Computed values

Formula, Case, Method, Remark, ⁶⁷Zn quadrupole coupling constant (C_Q) [MHz]
amorphous Ga-Zn oxide (Ga:Zn = 1:2), "Zn atom (bonded to 4 O; 3.92 Å from the defect) at interstitial H (charge -1; as H on metal; nearest metals Zn at 1.6 Å, Zn at 1.7 Å, Zn at 2.9 Å, Zn at 3.1 Å and Ga at 3.2 Å)", LAK on r²SCAN geometries, such values missed their lab check; a learned potential made the glass; usually not the lowest form at this charge, 19.6